## C10H10Br4 (P21/c), at 6 GPa
r²SCAN+D3(BJ) results
longest center-to-vertex distance in the Br coordination polyhedron: 1.975 Å
(V − V0)/V0: -19.38 %